DFT results

Cs2AgZn(SCN)5 (space group Pmn21)
functional: r2SCAN+rVV10
formation energy: -0.22 eV per atom

SrZnO$_2$ (space group Pnma, #62)
functional: DFT-HSE06
formation energy: -2.15 eV per atom

YAgSb (space group F-43m)
functional: r2SCAN+rVV10
formation energy: -0.55 eV per atom

Y3Ag2 (space group P4/mbm), no spin
functional: r2SCAN+rVV10
formation energy: -0.20 eV per atom

Mg$_3$MoO$_6$ (space group R3, #146)
functional: r2SCAN+rVV10
formation energy: -2.71 eV per atom

Zr$_8$C$_5$ (space group R$\bar{3}$m, #166), no spin
functional: DFT-r2SCAN
formation energy: -0.83 eV per atom

Zr$_6$CoGa$_2$ (space group P$\bar{6}$2m, #189)
functional: DFT-r2SCAN
formation energy: -0.41 eV per atom

Fe$_{13}$Pt$_3$ (space group Amm2, #38)
functional: DFT-r2SCAN
formation energy: -0.14 eV per atom

Cd$_5$OSe$_4$ (space group I$\bar{4}$m2, #119)
functional: DFT-r2SCAN
formation energy: -0.80 eV per atom

HfZr$_2$N (space group P6$_3$/mmc, #194)
functional: DFT-r2SCAN
formation energy: -0.97 eV per atom

NaLi$_2$Pb$_3$ (space group P6/mmm, #191)
functional: DFT-r2SCAN
formation energy: -0.20 eV per atom

Ti$_2$Nb$_5$ (space group C2/m, #12)
functional: DFT-r2SCAN
formation energy: 0.03 eV per atom

Sr$_3$Pd$_2$Bi$_3$ (space group Cmcm, #63)
functional: r2SCAN+rVV10
formation energy: -0.87 eV per atom

Nb$_2$B$_3$ (space group Cmcm, #63)
functional: DFT-r2SCAN
formation energy: -0.82 eV per atom

wurtzite-derived Zn$_3$MoN$_4$
functional: r2SCANh
formation energy: -0.36 eV per atom

Mg$_3$Ag$_6$Ga (space group P2$_1$/m, #11)
functional: DFT-r2SCAN
formation energy: -0.13 eV per atom